AgLaBaO3 (P21/m, No. 11), electron carriers / r2SCAN + spin-orbit coupling / Seebeck coefficient at 300 K (doping 1e+18 per cm³) -512 μV/K / Seebeck coefficient at 300 K (doping 1e+19 per cm³) -317 μV/K / Seebeck coefficient at 300 K (doping 1e+20 per cm³) -150 μV/K / Seebeck coefficient at 300 K (doping 1e+21 per cm³) -68 μV/K
Zn2BaSb2 (Pnma, No. 62), electron carriers / r2SCAN + spin-orbit coupling (remark: The undoped crystal's own electrons and holes change the coefficient by 10 μV/K or more up to 10¹⁹ per cm³ at 300 K, up to 10²⁰ at 600 K and up to 10²⁰ at 900 K, and the second set's often at heavier doping and lower temperature too. Those values hang on the overlap, and on giving electrons and holes the same relaxation time. r2SCAN can close a real gap. HSE06 gives these bands a gap of 0.05 eV) / Seebeck coefficient at 300 K (doping 1e+18 per cm³) -50 μV/K / Seebeck coefficient at 300 K (doping 1e+19 per cm³) -79 μV/K / Seebeck coefficient at 300 K (doping 1e+20 per cm³) -70 μV/K / Seebeck coefficient at 300 K (doping 1e+21 per cm³) -21 μV/K
HoNaSe2 (R-3m, No. 166), positive charge carriers (holes) / r2SCAN + spin-orbit coupling / Seebeck coefficient at 300 K (doping 1e+18 per cm³) 450 μV/K / Seebeck coefficient at 300 K (doping 1e+19 per cm³) 260 μV/K / Seebeck coefficient at 300 K (doping 1e+20 per cm³) 120 μV/K / Seebeck coefficient at 300 K (doping 1e+21 per cm³) 44 μV/K
skutterudite rhodium triphosphide, positive charge carriers (holes) / HSE06 + spin-orbit coupling / Seebeck coefficient at 300 K (doping 1e+18 per cm³) -16 μV/K / Seebeck coefficient at 300 K (doping 1e+19 per cm³) 2 μV/K / Seebeck coefficient at 300 K (doping 1e+20 per cm³) 24 μV/K
AlBiO3 (Pmc21, No. 26), electron carriers / HSE06 + spin-orbit coupling / Seebeck coefficient at 300 K (doping 1e+18 per cm³) -439 μV/K / Seebeck coefficient at 300 K (doping 1e+19 per cm³) -245 μV/K / Seebeck coefficient at 300 K (doping 1e+20 per cm³) -86 μV/K
RuSr2H6 (Fm-3m, No. 225), electron carriers / r2SCAN + spin-orbit coupling / Seebeck coefficient at 300 K (doping 1e+18 per cm³) -551 μV/K / Seebeck coefficient at 300 K (doping 1e+19 per cm³) -354 μV/K / Seebeck coefficient at 300 K (doping 1e+20 per cm³) -170 μV/K / Seebeck coefficient at 300 K (doping 1e+21 per cm³) -50 μV/K
witherite (barium carbonate) (Pnma, No. 62), positive charge carriers (holes) / r2SCAN + spin-orbit coupling / Seebeck coefficient at 300 K (doping 1e+18 per cm³) 720 μV/K / Seebeck coefficient at 300 K (doping 1e+19 per cm³) 521 μV/K / Seebeck coefficient at 300 K (doping 1e+20 per cm³) 324 μV/K / Seebeck coefficient at 300 K (doping 1e+21 per cm³) 135 μV/K
Sr3Ta2O8 (R-3m), holes / HSE06 + spin-orbit coupling / Seebeck coefficient at 300 K (doping 1e+18 per cm³) 771 μV/K / Seebeck coefficient at 300 K (doping 1e+19 per cm³) 572 μV/K / Seebeck coefficient at 300 K (doping 1e+20 per cm³) 374 μV/K / Seebeck coefficient at 300 K (doping 1e+21 per cm³) 177 μV/K
ordered BaSe0.5S0.5 (R-3m, No. 166), electron carriers / HSE06 + spin-orbit coupling / Seebeck coefficient at 300 K (doping 1e+18 per cm³) -497 μV/K / Seebeck coefficient at 300 K (doping 1e+19 per cm³) -301 μV/K / Seebeck coefficient at 300 K (doping 1e+20 per cm³) -126 μV/K / Seebeck coefficient at 300 K (doping 1e+21 per cm³) -31 μV/K
La2OTe2 (Ibam, No. 72), electron carriers / r2SCAN + spin-orbit coupling (remark: The undoped crystal's own electrons and holes change the coefficient by 10 μV/K or more up to 10¹⁸ per cm³ at 600 K and up to 10¹⁹ at 900 K, and the second set's often at heavier doping and lower temperature too. Those values hang on the gap, and on giving electrons and holes the same relaxation time. r2SCAN usually makes a gap too narrow. HSE06 gives these bands a gap of 0.59 eV) / Seebeck coefficient at 300 K (doping 1e+18 per cm³) -379 μV/K / Seebeck coefficient at 300 K (doping 1e+19 per cm³) -192 μV/K / Seebeck coefficient at 300 K (doping 1e+20 per cm³) -59 μV/K
half-Heusler MgCuBi (F-43m), electrons / r2SCAN + spin-orbit coupling (remark: The undoped crystal's own electrons and holes change the coefficient by 10 μV/K or more up to 10²¹ per cm³ at 300 K, up to 10²¹ at 600 K and up to 10²¹ at 900 K, and the second set's often at heavier doping and lower temperature too. Those values hang on the overlap, and on giving electrons and holes the same relaxation time. r2SCAN can close a real gap. HSE06 gives these bands no gap) / Seebeck coefficient at 300 K (doping 1e+18 per cm³) -3 μV/K / Seebeck coefficient at 300 K (doping 1e+19 per cm³) -3 μV/K / Seebeck coefficient at 300 K (doping 1e+20 per cm³) -4 μV/K / Seebeck coefficient at 300 K (doping 1e+21 per cm³) -6 μV/K
BaCsPS4 (Pnma, No. 62), positive charge carriers (holes) / HSE06 + spin-orbit coupling / Seebeck coefficient at 300 K (doping 1e+18 per cm³) 619 μV/K / Seebeck coefficient at 300 K (doping 1e+19 per cm³) 420 μV/K / Seebeck coefficient at 300 K (doping 1e+20 per cm³) 224 μV/K / Seebeck coefficient at 300 K (doping 1e+21 per cm³) 45 μV/K
NiTm2As2 (P63/mmc, No. 194), electron carriers / HSE06 hybrid DFT / Seebeck coefficient at 300 K (doping 1e+18 per cm³) -12 μV/K / Seebeck coefficient at 300 K (doping 1e+19 per cm³) -12 μV/K / Seebeck coefficient at 300 K (doping 1e+20 per cm³) -14 μV/K / Seebeck coefficient at 300 K (doping 1e+21 per cm³) -20 μV/K
ZnS2O7 (P-1), holes / HSE06 + spin-orbit coupling (remark: The holes are so heavy that they may hop rather than move in bands, which the calculation assumes) / Seebeck coefficient at 300 K (doping 1e+18 per cm³) 723 μV/K / Seebeck coefficient at 300 K (doping 1e+19 per cm³) 525 μV/K / Seebeck coefficient at 300 K (doping 1e+20 per cm³) 328 μV/K / Seebeck coefficient at 300 K (doping 1e+21 per cm³) 141 μV/K
MgCu2S2 (P-3m1, No. 164), positive charge carriers (holes) / r2SCAN + spin-orbit coupling / Seebeck coefficient at 300 K (doping 1e+18 per cm³) 600 μV/K / Seebeck coefficient at 300 K (doping 1e+19 per cm³) 402 μV/K / Seebeck coefficient at 300 K (doping 1e+20 per cm³) 204 μV/K / Seebeck coefficient at 300 K (doping 1e+21 per cm³) 46 μV/K
Al2CuAgTe4 (I-4, No. 82), electron carriers / r2SCAN + spin-orbit coupling / Seebeck coefficient at 300 K (doping 1e+18 per cm³) -254 μV/K / Seebeck coefficient at 300 K (doping 1e+19 per cm³) -103 μV/K / Seebeck coefficient at 300 K (doping 1e+20 per cm³) -71 μV/K / Seebeck coefficient at 300 K (doping 1e+21 per cm³) -55 μV/K